DFT results

product complex of the gas-phase abstraction Pt(acac)2 + O → Pt(CH3C(O)CHC(CH2)O)(acac) + OH, triplet; acac: acetylacetonate / PW6B95-D3(BJ)//ωB97X-D3(BJ) (remark: not checked against measurements) / enthalpy relative to the separated reactants at 298 K -120.1 kJ mol⁻¹
HfO₂ film on the GaN(0001) substrate, N atom (bonded to 3 Ga at 1.90 to 1.92 Å and 1 Hf at 2.61 Å; 0.0 Å from the defect's centre; 0.9 Å into the GaN from the interface at the N face (000-1) of GaN) at an N dangling bond (backed by three Ga) (charge -1; 0.9 Å into the GaN from the interface at the N face (000-1) of GaN) in a stack / r2SCAN ΔSCF on HSE06 geometries (remark: atoms' shifts narrowly missed their lab check; one small model of the interface) / N 1s core-level shift relative to the same atom in the defect-free structure -1.85 eV